Simulation summary

nitrided SiO2 on Si(001), Si dangling bond (backed by three Si, a model of the Pb1 centre) (charge -1; 0.3 Å into the Si from the interface; nearest its centre are Si at 0.0 Å, Si at 2.3 Å and Si at 2.4 Å) in a stack
functional: PBEsol on HSE06 geometries
remark: atoms' shifts narrowly missed their lab check; one small model of the interface
initial-state Si 2p binding-energy shift caused by the defect (one atom 4.0 Å from the defect's centre, the lower in value of 2 sorts there): -0.44 eV
initial-state Si 2p binding-energy shift caused by the defect (one atom 4.0 Å from the defect's centre, the higher in value of 2 sorts there): -0.35 eV
initial-state O 1s binding-energy shift caused by the defect (one atom 4.1 Å from the defect's centre): -0.35 eV
initial-state O 1s binding-energy shift caused by the defect (one atom 4.2 Å from the defect's centre): -0.35 eV